First-principles data

Calculations on Sr₄TeSe₃ (#166) with DFT-PBEsol yield a calculated direct gap Eg,dir of 2.191 eV.
With evGW0@PBEsol, we obtain for copper(I) tetracyanoborate (#215) (-4.5% [001] uniaxial strain) a calculated direct gap Eg,dir of 5.856 eV.
Calculations on Mg2Ga2S3Te2 (P-3m1) (on the lattice of Mg2Al2S3Te2) with HSE06+D3 yield a calculated direct gap Eg,dir of 2.932 eV.
With r²SCAN+D3(BJ), we obtain for Ga₂ZnGeO₆ (#164) (remark: doubtful: the gap is so narrow that the bands may be crossed or inverted) a calculated direct gap Eg,dir of 0.140 eV.
With DFT-HSE06, we obtain for Cd3Mg2Se5 (R3m) a calculated direct gap Eg,dir of 1.938 eV.
With TASK, we obtain for Al₂In₃P₃As₂ (#160) (at a pressure of 1.5 GPa) a calculated direct gap Eg,dir of 1.946 eV.
With DFT-HSE06, we obtain for Cd2ZnSeTe2 (Imm2) a calculated direct gap Eg,dir of 1.472 eV.
With evGW0@r²SCAN, we obtain for BaH2CdO2Cl2 (P3m1) a calculated direct gap Eg,dir of 5.320 eV.
With DFT-PBEsol, we obtain for MgHgZn2Se4 (P-4m2) (-4.5% biaxial strain in the (001) plane) a calculated direct gap Eg,dir of 0.612 eV.
With TASK, we obtain for In2S3 (R-3c) (-3% biaxial strain in the (11-20) plane) a calculated direct gap Eg,dir of 2.113 eV. Measurements on unstrained In2S3 (β, tetragonal, spinel type, I41/amd) find a smallest direct gap of 2.03 eV.
Calculations on rutile tin(IV) oxide (#136) with DFT-HSE06 yield a calculated direct gap Eg,dir of 2.795 eV. When it is measured, the band gap is 3.7 eV (rutile, 0 K).
With HISS, we obtain for Th2NSbO (P3m1) a calculated direct gap Eg,dir of 0.571 eV.
Calculations on rubidium hexafluorotantalate(V) (#225) with DFT-PBEsol yield a calculated direct gap Eg,dir of 6.658 eV.
With DFT-HSE06, we obtain for bismuth trisulfide (#167) (+1.6% [0001] uniaxial strain, lateral dimensions fixed) a calculated direct gap Eg,dir of 1.962 eV, an elastic strain energy of 1.156 meV/atom and a stress along the uniaxial loading direction (positive for tension) of 0.827 GPa. Experimentally, Bi2S3 (Pnma) has a smallest direct gap of 1.7 eV (electrodeposited film).
Calculations on In2SnI4 (C2/m) (at 1.5 GPa) with DFT (LDA) (remark: doubtful: the gap is so narrow that the bands may be crossed or inverted) yield a calculated direct gap Eg,dir of 0.143 eV.
With DFT-HSE06, we obtain for Cd₂Hg₂Se₃Te (#6) a calculated direct gap Eg,dir of 0.275 eV.